[DFT (r2SCAN)] AlN [P6_3mc], In on Al's site at the perfect basal screw dislocation, Burgers vector 1/3⟨11-20⟩, line along ⟨11-20⟩, core structure: shuffle set, in the middle of a six-membered ring, one defect per 12.4 Å of line: dNN(In), bulk, q = 0 = 2.09 angstrom, Löwdin partial charge of In in the bulk for the 0 charge state = 0.98 e, relaxation volume in the bulk, charge state 0 = 8.9 Å3
[DFT (r2SCAN)] In_i in amorphous La2Si2O7, net charge +1, mean of per-cell minimum-energy sites (remark: this method missed its lab check; a learned potential made the glass): separation of the indium atom from its closest neighbor = 2.24 angstrom
[DFT (r2SCAN)] CSi [F-43m], In on Si's site at the Si core of the Lomer edge dislocation, Burgers vector 1/2⟨110⟩, line along ⟨110⟩, glide plane (001), core structure: 5/7 ring, one defect per 12.3 Å of line (remark: the crystal between the cell's cores is strongly sheared): nearest-neighbor distance of In at the dislocation core, charge state -1 = 2.19 angstrom, Loewdin partial charge of the indium atom at the dislocation core, for overall defect charge -1 = 0.64 e, distance from the dislocation core center to the most stable site, q = -1 = 1.8 angstrom, percentage excess in Voronoi volume, in the pristine core, at its preferred site in charge state -1 = 14.5 %
[DFT (r2SCAN)] GaP [F-43m], In on Ga's site at the perfect screw dislocation, Burgers vector 1/2⟨110⟩, line along ⟨110⟩, core structure: glide set, reconstructed with a double period, one defect per 15.4 Å of line: dNN(In), bulk, q = 0 = 2.50 angstrom, Löwdin partial charge of In in the bulk for the 0 charge state = 0.32 e, relaxation volume in the bulk, charge state 0 = 10.0 Å3